Simulation summary

Calculations on ordered MgS0.5Te0.5 (P3m1) with PET-MAD-S 1.6 (machine-learned potential) (remark: without LO-TO splitting) yield a maximum zone-center phonon frequency (no LO-TO splitting) of 388 cm⁻¹. Calculations on BaCuSn2 (R-3m) with PBEsol (remark: without LO-TO splitting) yield a maximum zone-center phonon frequency (no LO-TO splitting) of 169 cm⁻¹. With PET-OMat-S (machine-learned potential), we obtain for Ca2BiBr (R-3m) (remark: without LO-TO splitting) a maximum zone-center phonon frequency (no LO-TO splitting) of 189 cm⁻¹. With r2SCAN, we obtain for In4Ga2As3Sb3 (P3m1) (+1% uniaxial strain along [1-100], other dimensions held) (remark: without LO-TO splitting) a maximum zone-center phonon frequency (no LO-TO splitting) of 244 cm⁻¹.